DFT (LDA) run on NiAs-type CoSb (space group P6₃/mmc), (112̄0)-oriented surface, 7.6 Å film finished: work function Φ = 4.82 eV
r²SCAN+SOC run on YIr2GaSi (space group P4/nmm), (100) surface, 4.1 Å film finished: work function Φ = 4.21 eV
DFT-PBEsol run on C1 N3 Nb2 Zr2 (space group R3m), (112̄0)-oriented surface, 4.8 Å film finished: work function Φ = 3.45 eV
DFT-PBEsol run on Pd1 Rh8 (space group I4/mmm), (110)-oriented surface, 11.4 Å film finished: work function Φ = 5.24 eV
vdW-DF3-opt2 run on Al2 Cu4 Y1 (space group I4/mmm), (101)-oriented surface, 4.0 Å film finished: work function Φ = 4.81 eV
DFT-HSE06 run on Au1 In4 Pd1 (space group P4/mmm), (101)-oriented surface, 7.4 Å film finished: work function Φ = 4.06 eV
DFT-HSE06 run on Hf2WTiO8 (space group Immm), (010) surface, 10.0 Å film finished: work function Φ = 5.13 eV
DFT-r2SCAN run on Ir1 La3 Ni2 Zn3 (space group P6̄2m), (101̄0)-oriented surface, 6.2 Å film finished: work function Φ = 2.65 eV
DFT-r2SCAN run on Hf5 Ni1 Ru4 (space group P4/mmm), (110)-oriented surface, 9.0 Å film finished: work function Φ = 4.35 eV
HSE12s run on Co1 Ga2 Mg1, (010) surface slab, about 7 Å thick (on the ordered crystal's own axes), with Sn for the outermost Ga (remark: doubtful: this k-mesh is coarse for a metal) finished: work function Φ = 4.58 eV
rMS-RPBEl run on MnS2 (space group R-3m), sheet, 2 layers finished: work function Φ = 5.46 eV
DFT-PBEsol run on Ba1 Ge2 Ru2 (space group Fddd), (100)-oriented surface, 9.5 Å film finished: work function Φ = 3.85 eV